Simulation summary

crystal  system  method  remark  result
H-terminated Si(001)-(2×1) under +3.0% in-plane strain  neutral As atom on Si's site, 2.51 nm² cell  r2SCAN+rVV10  this method missed its lab check  segregation energy from layer 9 to layer 6, negative if favorable -0.02 eV; segregation energy from the ninth atomic layer to the top atomic layer, with that site's H gone to the gas as ½ H2 (negative if favourable) -0.63 eV
(2×1) phase of H-covered Si(001)  neutral Ge atom on Si's site, 2.36 nm² cell  ωB97M-V//r2SCAN+rVV10  r2SCAN+rVV10 missed its lab check  segregation energy from layer 9 to layer 6, negative if favorable 0.00 eV
H-terminated Si(001)-(2×1) under −3.0% biaxial strain  neutral Sb atom on Si's site, 2.22 nm² cell  HSE06-D3(BJ)//r2SCAN+rVV10  r2SCAN+rVV10 missed its lab check; a state is metallic, and so sensitive to the k-mesh; its electronic state is in doubt  segregation energy from the ninth atomic layer to the sixth atomic layer (negative if favourable) 0.01 eV; segregation energy from the ninth atomic layer to the top atomic layer, with that site's H gone to the gas as ½ H2 (negative if favourable) -1.26 eV